Computed values

ωB97M-V//r2SCAN+rVV10 gives the reaction O-H* + RuCp2 → O-Ru(C5H5)* + CpH (RuCp2 = bis(cyclopentadienyl)ruthenium) at a full inhibitor layer of butylphosphonic acid (bound by BuPO3H2 + OH* → PC4H10O3* + H2O; 3.4 per nm²), less one molecule per cell, on amorphous SiO2 with 4.1×10¹⁴ OH/cm² (cell footprint 1.45 nm²) (remark: not checked against measurements; an unconfirmed saddle; one patch of a glass that a learned potential made; the slab has a lower form) a transition-state energy (relative to the separated reactants) of 1.46 eV, an activation barrier (from the adsorbed state) of 2.51 eV and a shift of the transition-state energy by the inhibitor (inhibited less uninhibited surface, each at its best site) of 0.65 eV. rev-vdW-DF2 gives Si3H8 on Si/Ti-terminated Ti5Si3(0001) (remark: this method missed its lab check on binding energies; the program warned about an electronic state) a harmonic free energy of adsorption at 10 Pa (200 °C) of -1.28 eV, a harmonic free energy of adsorption at 10 Pa (300 °C) of -0.99 eV and a harmonic free energy of adsorption at 10 Pa (400 °C) of -0.71 eV. rev-vdW-DF2//r2SCAN+rVV10 predicts that the reaction O-H* + Ru(tmm)(CO)3 → O-Ru(CO)3(tmm·H)* (Ru(tmm)(CO)3 = tricarbonyl(trimethylenemethane)ruthenium) at a full inhibitor layer of 3-hexyne (bound by hexyne + H* → C6H11*; 3.0 per nm²) on hydroxylated monoclinic ZrO2(-111), with 4.5 bridging OH per nm² (1.33 nm² cell) (remark: not checked against measurements; a higher saddle may lie on the way) has a transition-state energy (relative to the separated reactants) of 3.22 eV, an activation barrier (from the adsorbed state) of 3.59 eV and a shift of the transition-state energy by the inhibitor (inhibited less uninhibited surface, each at its best site) of 2.83 eV. PBE0-D3(BJ) predicts that the gas-phase reaction Si(iBu)Cl3 → SiCl3 + iBu has a bond dissociation enthalpy at 298 K of 364.1 kJ/mol and a reaction entropy at 298 K and 1 bar of 194 J/(mol K). B2GP-PLYP-D3(BJ)//ωB97X-D3(BJ) gives the gas-phase EI fragmentation pathway SiOCl + e⁻ → SiCl + O⁺ + 2e⁻ (remark: not checked against measurements) a thermochemical threshold energy at 0 K of 19.25 eV. PBEsol ΔSCF on r2SCAN+rVV10 geometries predicts that a Co atom (bonded to 7 C) of intact adsorbed CoCp(CO)2 on a-Al2O3 (7.2 F/nm²) (at a coverage of 0.90/nm²) (remark: its lab check passed, but had no case like this; one small patch, and a learned potential made the glass; the surface is metastable, as it has a lower form; its calibration, in a metal, may not carry over; a bond of the surface opens; less sure for a transition metal in a compound) has a core-level Co 2p3/2 binding energy (from the vacuum level of the adsorbate-free surface, calibrated to one measured line) of 787.17 eV. r2SCAN gives substitutional Cu on the Al site at the Σ3 (112)[1-10] symmetric tilt grain boundary of CsCl-type NiAl (Al-site substitution, d = 3.6 Å from the GB plane, GB area per solute 0.80 nm²) (remark: not checked against measurements) a segregation energy from a substitutional site in bulk NiAl (negative if bound) of -0.01 eV. RPBE//rev-vdW-DF2 predicts that CH2C(O)CHCCH(a) → CH2CCHCCH(a) + O(a) on the Mo(110) facet has an activation barrier from the adsorbed reactant of 0.84 eV. r2SCAN with semicore states gives an In atom (bonded to 5 O at 2.06 to 2.28 Å) in amorphous In-Ga-Zn oxide (In:Ga:Zn = 4:2:3) (defect-free, quenched sample 3) (remark: such values missed their lab check, which had only other elements; a learned potential made the glass) a quadrupole coupling C_Q of ¹¹⁵In of 346 MHz. ωB97M-V//ωB97X-D3(BJ) gives the addition reaction MoO2Cl2 + SiH4 → Mo(SiH3O)(OH)Cl2 in the gas phase a Eckart tunneling factor at the highest transition state (100 °C, singlet path) of 5.1, a Eckart tunneling factor at the highest transition state (200 °C, singlet path) of 2.4, a Eckart tunneling factor at the highest transition state (300 °C, singlet path) of 1.8 and a Eckart tunneling factor at the highest transition state (400 °C, singlet path) of 1.5. LAK on r2SCAN geometries gives an O vacancy holding two H (charge +1; as two H on metals; the missing O was bonded to 3 In; nearest metals In at 2.1 Å, In at 2.1 Å, In at 2.2 Å, Zn at 3.3 Å and Zn at 3.4 Å) in amorphous In-Zn oxide (In:Zn = 5:1) (remark: not checked against measurements; a learned potential made the glass; the structure isn't a minimum in HSE06; this form is never the stable one in HSE06) a standard deviation of the whole ESR pattern from In, Ga and H hyperfine splittings of 17.5 mT, a standard deviation of the whole ESR pattern from In, Ga and H hyperfine splittings (without the nucleus that adds most) of 12.9 mT and a participation ratio of the spin (as a share of a cell of about 170 atoms) of 0.036. rev-vdW-DF2 predicts that the reaction IrF6* + B* → IrF5* + BF* on the Ir(111) surface (remark: this method puts whole depositions too far uphill) has a reaction energy (each species adsorbed separately) of -2.87 eV. ωB97M-V//ωB97X-D3(BJ) predicts that the unimolecular decomposition OsO3F2⁻ → O + OsO2F2⁻ in vacuum (remark: not checked against measurements; far from the other functionals) has a dissociation energy at 0 K of 4.18 eV. optB88-vdW//rev-vdW-DF2 gives Rh(cyclo[CCHCHCHCH])(cod)* → Rh(cod)* + cyclo[CCHCHCHCH]* on Rh(211) (cod: 1,5-cyclooctadiene) (remark: this method puts whole depositions too far uphill) a reaction energy (each species adsorbed separately) of -0.37 eV. PBEsol predicts that B3-type GaN with Y at 50% cation-site occupancy (unstressed, disorder represented by a single Ga24Y24N48 quasirandom cell) (remark: the same calculation in HSE06 missed its lab check) has a calculated band gap (counting any defect levels) of 1.6 eV. rev-vdW-DF2 gives surface decomposition of WO2Cl2* to WOCl2* + O* on the Si termination of tetragonal-phase WSi2(112) (remark: an earlier saddle may be higher; it probably has a faster way to split) a W-O distance in the transition state (breaking bond) of 3.08 Å, a magnitude of the transition state's imaginary frequency (rigid slab) of 55 cm-1, a net Bader charge on the adsorbate in the transition state of -2.47 e and a zero-point correction to the forward barrier of -0.02 eV.